When TiBr4 adsorbed on amorphous SiO2 with 4.1 OH per nm² (1.45 nm² cell, gas at 10 Pa) is calculated with transition-state theory on HSE06-D3(BJ)//r2SCAN+rVV10 (remark: not checked against measurements; one patch of a glass that a learned potential made; the reference surface relaxed to a lower form; the slab has a lower form), the common logarithm of the fraction of sites occupied by the intact molecule at equilibrium at 250 °C, disregarding reactions is -5.9.